r2SCAN with HSE06 band edges gives Si_{Sb} in wurtzite-derived Mg2N3Sb [Cmc2_1] a no-phonon line energy for electron trapping by the defect in charge state 0 of 1.43 eV, a Franck–Condon shift for electron capture at charge 0 of 0.56 eV, a mean phonon energy of the q → q − 1 electron-capture transition with q = 0 of 68 meV, a S (Huang–Rhys, lower bound) for e⁻ capture at q = 0 of 8.1, a classical ΔE_b for nonradiative electron capture at charge 0 of 0.35 eV and a vertical emission energy for radiative electron capture by the 0 state of 0.88 eV. r2SCAN meta-GGA gives the (101) face of Hf2Pt3 [I4/mmm] (outermost layer a half layer of Pt, subsurface Pt and Hf) a tensile surface stress τ averaged over in-plane directions of 1.3 N/m. r2SCAN with HSE06 band edges gives v_{O} in calcium metaphosphate (CaP2O6) [Cc] (Wyck. 4a, frac. coords. 0.16 0.22 0.65, most defect-favoring growth limit) (remark: further charges may be stable) an energy of defect formation with the Fermi level at the gap centre of 1.32 eV. r2SCAN with HSE06 band edges predicts that interstitial H in CaZnOS [P63mc] (in the growth that favours it most) has an energy of defect formation with the Fermi level at the gap centre of 1.33 eV. r2SCAN meta-GGA gives the (01-12) face of BiCuF6 [R-3] (outermost layer F, subsurface 2 F, from the bulk band edges) an electron affinity (EA) of 7.4 eV. r2SCAN with HSE06 band edges gives K_{Ba} in 1:2 ordered perovskite barium magnesium tantalum oxide (Wyckoff position 2d (1/3, 2/3, 0.34), most favorable growth conditions for the defect) (remark: further charges may be stable) a defect formation energy at the valence band maximum (q = +1) of 1.43 eV, a defect formation energy at the valence band maximum (q = 0) of 1.33 eV and a defect formation energy at the valence band maximum (q = -1) of 2.03 eV. r2SCAN meta-GGA gives v_{O}^× in Mg3O4Zn [Cm] (lattice site 2a (0.3 0 0.3), μ_O at the O-rich limit) an unrelaxed E_form of 5.49 eV and a variation of the total magnetic moment of 0.0 μ_B. r2SCAN meta-GGA predicts that the (10-1) surface of YAsP4 [P21/m] (ending in As (out of YAs) over Y (out of YAs) and 2 P) has an outward relaxation of surface As atoms relative to the slab center of 0.31 Å.